Computed values

At the B3LYP level, a neutral Te-on-Zn antisite defect (Te_Zn) (site 4 of 6) in Zn6S4SeTe (Cm, no. 8) (36-atom cell) shows a computed maximum gap around the Fermi energy of 1.500 eV and a computed energy separation between the highest filled and lowest empty states of 1.500 eV.
At the DFT-PBEsol level, HgSnSe (P3m1) shows a wavenumber of the lowest-lying optical phonon at the Brillouin zone centre (negative if imaginary) of 71.02 1/cm.